Compound  Symmetry  System  Functional  Phonon thermal conductivity along the c axis at 600 K from r2SCAN Boltzmann transport calculations [W/mK]
lutetium carbide Lu4C3  I-43d  temperature: 600  r2SCAN meta-GGA  2.48